SrB2Se4 (space group Cc) by r2SCAN => static dielectric constant 11.1
chromium antimony triselenide (space group Pnma, #62) by r2SCAN+rVV10 and PBEsol+U => static dielectric constant 34.3
SmCrO4 (space group I4122) by r2SCAN+U and HSE06 => static dielectric constant 12.3
ZnSb2 (space group P21/c) by r2SCAN and r2SCAN+rVV10 => static dielectric constant 14.9
BaZnOTe (space group P63mc) by r2SCAN and r2SCAN+rVV10 => static dielectric constant 11.8
tellurium disulfide (space group C2, #5) by r2SCAN and r2SCAN+rVV10 => static dielectric constant 10.9
Rb2Te2 (space group Pbam, #55) by r2SCAN and r2SCAN+rVV10 => static dielectric constant 9.2
Na3MoO3N (space group Pmn21, #31) by r2SCAN => static dielectric constant 5.1
NaGaGe2O6 pyroxene by r2SCAN => static dielectric constant 9.1
CuAlSeS (space group I212121, #24) by r2SCAN => static dielectric constant 8.4
dibismuth trimolybdenum dodecaoxide (space group C2/c, #15) by r2SCAN => static dielectric constant 28.2; vs observed: Bi2Mo3O12 (P21/c): static permittivity 19 (ceramic, at microwave frequency)
dicalcium cuprate (space group Immm, #71) by PBEsol+U => static dielectric constant 15.8
Mo3Se2S4 (space group P-6m2, #187) by r2SCAN and r2SCAN+rVV10 => static dielectric constant 11.8
LaYCu2O2Se2 (space group P4mm, #99) by r2SCAN => static dielectric constant 19.7
Zn2SnS4 (space group I-42m, #121) by r2SCAN => static dielectric constant 8.7
CaSc2TiO6 (space group R3, #146) by r2SCAN => static dielectric constant 21.0